DFT results

Ta8TiLu7O32 (C2)
functional: r2SCANh
theoretical density: 9.29 g cm⁻³
E_compound − E_competing phases: 9 meV per atom

MgNi4O9 (P2/c)
functional: DFT (r2SCAN)
theoretical density: 3.93 g cm⁻³
E_compound − E_competing phases: 272 meV per atom
cohesive energy Ec: 4.22 eV/atom

Ba2CaB2O6 (C2/m)
functional: r2SCAN+rVV10
theoretical density: 4.79 g cm⁻³
E_compound − E_competing phases: -43 meV per atom
cohesive energy Ec: 6.46 eV/atom

AuAc (Cmcm), non-spin-polarized
functional: DFT (r2SCAN)
theoretical density: 11.49 g cm⁻³
cohesive energy Ec: 4.37 eV/atom
N(EF): 0.606 per eV per atom